Calculated properties

Calculations on an O atom (bonded to 3 Ga at 1.84 to 1.96 Å) in InGaZnO4 (amorphous, quench rate = 270 K/ps) (sample 3, generated by quenching, no defect introduced) with r2SCAN with semicore states (remark: such values missed their lab check; a learned potential made the glass) yield a quadrupole coupling C_Q of ¹⁷O of 6.62 MHz.